r²SCAN+rVV10 run on SiH2(NEt2)2 adsorbed on bare rutile SnO2(110), intact molecule, surface coverage 0.58 nm^-2 (remark: at best metastable, as a reacted form is lower in r2SCAN+rVV10) finished: closest bonding distance of adsorbate H to surface Sn = 1.92 Å, largest Δd(Si-H) on adsorption = 0.090 Å, largest Δd(C-H) on adsorption = 0.043 Å, largest Δd(Si-N) on adsorption = -0.020 Å
r²SCAN run on Sn-doped Si3Ge (P-4m2, 0.521% of Si sites substituted, 1.9×10²⁰ cm⁻³), ordered alloy, neutral dopant supercell, mm2 site bonded to 2 Si and 2 Ge, cell not relaxed after doping (undoped r2SCAN lattice), no spin-orbit (remark: not checked against measurements; another form is close in energy, and other methods may prefer it) finished: relative conduction band velocity at EF assuming one electron per dopant (doped over undoped, with the dopant-array band-folding correction) = 1, unfolded conduction band (CB) weight at the Fermi level for an electron density equal to the dopant density = 100 %, Sn-projected weight of the conduction band at the EF expected for one electron per dopant = 0.5 %, conduction-band character from the original atom on the dopant site before substitution, at the one-electron-per-dopant Fermi level = 0.4 %
r²SCAN run on non-crystalline In-Zn oxide of metal composition In:Zn = 2:1, O atom (bonded to 2 In and 2 Zn; 2.92 Å from the defect) at an O vacancy (charge +2; the missing O was bonded to 4 In; nearest metals In at 2.4 Å, In at 2.4 Å, In at 2.7 Å, In at 2.9 Å and Zn at 3.6 Å) (remark: not checked against measurements; a learned potential made the glass; without the cell's charged background, about 0.2 eV higher per unit of positive charge; with the core hole its sign may differ) finished: initial-state contribution to the O 1s binding energy shift from the average over O atoms in the defect-free film = -0.05 eV, O 1s binding energy shift in the initial-state approximation, relative to the same atom without the defect = 0.16 eV
r²SCAN with semicore states run on amorphous InGaZnO_x (In/Ga/Zn molar ratio 1/4/1), O atom (bonded to 2 Ga and 1 Zn at 1.83 to 2.03 Å), defect-free quenched configuration #7 (remark: such values missed their lab check; a learned potential made the glass) finished: C_Q (e²qQ/h) of ¹⁷O = 5.02 MHz